Computed values

Formula & Symmetry & Case & Method & Remark & Result \\
\hline
SrMgPt$_2$Si$_2$ & No. 164 & - & PBEsol & - & elastic constant C33 119.5 GPa; elastic constant C44 34.03 GPa; Drude plasma energy (mean over directions) 5.530 eV; Drude plasma energy (in the basal plane) 6.649 eV; Drude plasma energy (along c) 1.827 eV; resistivity times mean free path, ρλ (mean over directions) 13.20 10⁻¹⁶ Ω m² \\
CaYZn$_2$Ge$_2$ & No. 164 & - & r2SCAN & - & elastic constant C33 90.11 GPa; elastic constant C44 39.57 GPa; Poisson's ratio (Hill average) 0.211; longitudinal speed of sound in a polycrystal 5.033 km/s; transverse speed of sound in a polycrystal 3.046 km/s; elastic Debye temperature 363.3 K \\
magnesium boron nitride & No. 123 & 5 GPa & LDA & - & elastic constant C33 315.4 GPa; elastic constant C44 11.74 GPa; Poisson's ratio (Hill average) 0.352 \\
Al$_2$SSe$_2$ & No. 109 & - & PBEsol & - & elastic constant C33 44.82 GPa; elastic constant C44 17.48 GPa; highest zone-centre vibration of the computed cell 496.5 cm⁻¹; Poisson's ratio (Hill average) 0.302; longitudinal speed of sound in a polycrystal 3.839 km/s; transverse speed of sound in a polycrystal 2.044 km/s \\
ZrTi$_3$Ag$_4$ & No. 99 & - & PBEsol & - & elastic constant C33 160.2 GPa; elastic constant C44 86.04 GPa; Poisson's ratio (Hill average) 0.317; longitudinal speed of sound in a polycrystal 4.989 km/s; transverse speed of sound in a polycrystal 2.581 km/s; elastic Debye temperature 333.4 K \\
ScHfN & No. 187 & - & PBEsol & - & elastic constant C33 244.1 GPa; elastic constant C44 48.18 GPa; Poisson's ratio (Hill average) 0.251; longitudinal speed of sound in a polycrystal 5.302 km/s; transverse speed of sound in a polycrystal 3.058 km/s; elastic Debye temperature 409.3 K \\
ScTi2B6 & P6/mmm & - & PBEsol & - & elastic constant C33 440.8 GPa; elastic constant C44 250.9 GPa; Poisson's ratio (Hill average) 0.113; longitudinal speed of sound in a polycrystal 11.59 km/s; transverse speed of sound in a polycrystal 7.657 km/s; elastic Debye temperature 1208 K \\
AgLiHgSiS$_4$ & No. 82 & - & Hartree-Fock+SOC & - & elastic constant C33 56.75 GPa; elastic constant C44 22.87 GPa; Poisson's ratio (Hill average) 0.298; longitudinal speed of sound in a polycrystal 4.176 km/s; transverse speed of sound in a polycrystal 2.241 km/s; elastic Debye temperature 259.9 K \\
MgLaCu$_2$P$_2$ & No. 164 & - & N12 & doubtful: it relaxed to a cell whose proportions differ from the given one's by over 8% & elastic constant C33 115.6 GPa; elastic constant C44 66.96 GPa; Poisson's ratio (Hill average) 0.279; longitudinal speed of sound in a polycrystal 5.412 km/s; transverse speed of sound in a polycrystal 2.997 km/s; elastic Debye temperature 393.1 K \\
Mg$_2$AuRh & No. 123 & - & PBEsol & - & elastic constant C33 128.1 GPa; elastic constant C44 79.62 GPa; Drude plasma energy (mean over directions) 4.848 eV; Drude plasma energy (in the basal plane) 4.614 eV; Drude plasma energy (along c) 5.285 eV; resistivity times mean free path, ρλ (mean over directions) 17.21 10⁻¹⁶ Ω m² \\
TiNbC & I41md & - & PBEsol & - & elastic constant C33 199.7 GPa; elastic constant C44 104.3 GPa; Poisson's ratio (Hill average) 0.395; longitudinal speed of sound in a polycrystal 6.221 km/s; transverse speed of sound in a polycrystal 2.597 km/s; elastic Debye temperature 369.0 K \\
CsNa$_2$LaBr$_6$ & No. 146 & - & PBEsol & - & elastic constant C33 18.37 GPa; elastic constant C44 5.32 GPa; Poisson's ratio (Hill average) 0.341; longitudinal speed of sound in a polycrystal 2.248 km/s; transverse speed of sound in a polycrystal 1.103 km/s; elastic Debye temperature 112.5 K \\
YInSe$_3$ & No. 161 & - & PBEsol & - & elastic constant C33 74.91 GPa; elastic constant C44 13.59 GPa; Poisson's ratio (Hill average) 0.386; longitudinal speed of sound in a polycrystal 3.884 km/s; transverse speed of sound in a polycrystal 1.673 km/s; elastic Debye temperature 187.9 K \\
Sc$_2$SeP & No. 194 & - & PBEsol & - & elastic constant C33 184.1 GPa; elastic constant C44 83.84 GPa; Poisson's ratio (Hill average) 0.222; longitudinal speed of sound in a polycrystal 6.532 km/s; transverse speed of sound in a polycrystal 3.907 km/s; elastic Debye temperature 482.7 K \\
BaAu$_2$Ga$_2$ & No. 139 & - & PBEsol & - & elastic constant C33 87.59 GPa; elastic constant C44 30.94 GPa; Drude plasma energy (mean over directions) 5.356 eV; Drude plasma energy (in the basal plane) 6.024 eV; Drude plasma energy (along c) 3.673 eV; resistivity times mean free path, ρλ (mean over directions) 11.85 10⁻¹⁶ Ω m² \\
Ag$_2$CuSiS$_4$ & No. 82 & - & PBEsol & - & elastic constant C33 91.39 GPa; elastic constant C44 24.14 GPa; Poisson's ratio (Hill average) 0.392; longitudinal speed of sound in a polycrystal 4.724 km/s; transverse speed of sound in a polycrystal 1.994 km/s; elastic Debye temperature 249.4 K \\